DFT results

AM05 gives monoclinic LuY<sub>5</sub>Bi<sub>6</sub> (C2/m, no. 12) (remark: doubtful: it includes the strain energy of another functional's geometry) a ΔH<sub>f</sub> of -0.90 eV/atom.
MACE-MPA-0 (machine-learned potential) gives SnGe5 (P21/m) a ΔH<sub>f</sub> of 0.03 eV/atom.
vdW-DF3-opt1 predicts that tetragonal Ca<sub>2</sub>Li<sub>2</sub>STeF<sub>2</sub> (P4mm, no. 99) has a ΔH<sub>f</sub> of -2.49 eV/atom.
MACE-MPA-0 (machine-learned potential) gives Cd6SSeTe4 (P-3m1) a ΔH<sub>f</sub> of -0.35 eV/atom.
HSE gives orthorhombic Cu<sub>2</sub>CdGeSe<sub>2</sub>Te<sub>2</sub> (Fmm2, no. 42) (remark: doubtful: it includes the strain energy of another functional's geometry) a ΔH<sub>f</sub> of -0.37 eV/atom.
GGA-PBEsol gives Pb6Sn4Se4TeS5 (Pm) a ΔH<sub>f</sub> of -0.48 eV/atom.
LDA predicts that monoclinic ordered NbHfS<sub>3.5</sub>Te<sub>0.5</sub> (Pm, no. 6) (remark: doubtful: it includes the strain energy of another functional's geometry) has a ΔH<sub>f</sub> of -1.22 eV/atom.
rev-vdW-DF2 predicts that monoclinic InSb<sub>3</sub>S<sub>2</sub>Te<sub>4</sub> (Pm, no. 6) has a ΔH<sub>f</sub> of -0.20 eV/atom.
RPA@r2SCAN gives trigonal MgAl<sub>2</sub>SiO<sub>6</sub> (P-3m1, no. 164) a ΔH<sub>f</sub> of -2.95 eV/atom.
GGA-PBEsol predicts that Cu3Bi (I4/mmm) has a ΔH<sub>f</sub> of 0.26 eV/atom.
r²SCAN gives orthorhombic ZrCrAs (Pnma, no. 62) a ΔH<sub>f</sub> of -0.81 eV/atom.
PET-OMat-S (machine-learned potential) gives monoclinic MnFe<sub>3</sub> (P2/m, no. 10) a ΔH<sub>f</sub> of 0.05 eV/atom.